Computed values

Ge<sub>4</sub>SeS<sub>3</sub> in P-1, Br<sub>Se</sub> center, alloy with an ordered atomic arrangement by r2SCAN+rVV10 -> number of unpaired electrons in the +1 charge state 0.0, number of unpaired electrons in the 0 charge state 1, on-site magnetic moment of Br in the 0 charge state, integrated over the PAW sphere 0.01 μ_B
InAlP<sub>2</sub> in P-4m2, Ir<sub>Al</sub> center by r2SCAN (remark: the spin is unsure) -> number of unpaired electrons in the +2 charge state 0.0
Pb<sub>2</sub>ZrTiO<sub>6</sub> in R3m, Ni<sub>Zr</sub> center by r2SCAN (remark: a lower state may be missing) -> number of unpaired electrons in the +6 charge state 0.0, number of unpaired electrons in the +5 charge state 1
MgZnSe<sub>2</sub> in P-4m2, Li<sub>Zn</sub> center, alloy with an ordered atomic arrangement by r2SCAN+rVV10 -> number of unpaired electrons in the 0 charge state 1, number of unpaired electrons in the -1 charge state 0.0